Simulation summary

| formula | symmetry | case | functional | density of states N(E) averaged over approximately EF ± 0.2 eV [states/eV per atom] |
|---|---|---|---|---|
| tetragonal Cu2Au (001) surface | I41/amd | 5.7 Å thin film | v2-sregTM | 0.342 |
| tetragonal CoMgB (101) surface | P4/nmm | 11.9 Å thin film | HSE | 0.232 |